[r2SCAN+rVV10] Si dangling bond back-bonded to three Si atoms near the HfSiO4/Si(001) interface, 0.5 Å into the Si from interface 2, the lower (001) face of Si against HfSiO4, total charge 0, reaction: Si• + HCl → Si-Cl + H (remark: one path at one site in one model; the released atom ends up bonded, not free; not checked against measurements): reaction energy (final less initial state) = -1.30 eV
[HISS] regular C-C bond near the SiO2/4H-SiC interface (polar faces, model 4), 1.1 Å into the 4H-SiC from interface 1, the Si face, (0001), of 4H-SiC against SiO2, total charge 0, reaction: C-C + H2S → C-SH + H-C (remark: one path at one site in one model; an end point may not be fully relaxed; the path dips below its end; not checked against measurements): reaction energy (final less initial state) = 1.31 eV
[r2SCAN+rVV10] oxygen vacancy near the Si4O5N2/Si(001) interface, 4.7 Å into the amorphous Si4O5N2 from interface 1, total charge 0, reaction: among the atoms of Si-Si + HF, a step that breaks F-H and forms Si-H and Si-F (remark: one path at one site in one model; the start is hardly a minimum; may include a change elsewhere in the stack; the reactants have a lower arrangement; the products have a lower arrangement; not checked against measurements): reaction energy (final less initial state) = -3.99 eV
[r²SCAN] N vacancy near the interface of Si3N4 on the polar faces of Al0.25Ga0.75N, 0.8 Å into the Al0.25Ga0.75N from interface 2, the N face, (000-1), of Al0.25Ga0.75N against Si3N4, total charge +1, reaction: the N vacancy + H2 → 2 H on its cations (remark: one path at one site in one model; the start was held apart, and is no minimum; the H2 is bound to the site; the path dips below its end; not checked against measurements): reaction energy (final less initial state) = -1.29 eV
[r2SCAN+rVV10] regular Al-O bond near the interface of Al2O3-covered GaN(0001), 1.1 Å into the amorphous Al2O3 from interface 2, the N face, (000-1), of GaN against Al2O3, total charge 0, reaction: among the atoms of Al-O + HF, a step that breaks Al-O and O-H and forms Al-O and O-H (remark: one path at one site in one model; not checked against measurements): reaction energy (final less initial state) = 0.39 eV